Simulation summary

formula, space group, system, theory, μ_Mn in the PAW sphere at defect charge state q = +3 [Bohr magnetons], μ_Mn in the PAW sphere at defect charge state q = +2 [Bohr magnetons], μ_Mn in the PAW sphere at defect charge state q = +1 [Bohr magnetons], μ_Mn in the PAW sphere at defect charge state q = 0 [Bohr magnetons]
Aurivillius-phase Ta₂Bi₂SrO₉, Cmc2₁, point defect Mn(Sr), r2SCAN, 2.48, 2.89, 3.70, 4.55